{"formula": "CaZn2Ga", "sg": "R-3m", "xc": "GGA-PBEsol", "electronic density of states near the Fermi level (within about 0.2 eV) [states/eV per atom]": 0.440, "isotropic shear modulus μ (Hill approximation) [GPa]": 24.40, "aggregate Young's modulus Y (VRH) [GPa]": 63.01, "elastic constant C11 [GPa]": 116.9, "elastic constant C12 [GPa]": 38.77, "elastic constant C13 [GPa]": 27.45}
{"formula": "ZrSnSe2S2", "sg": "P-4", "case": "at 6 GPa", "xc": "rSCAN", "remark": "doubtful", "hole effective mass (harmonic mean over directions) [m_e]": 0.830}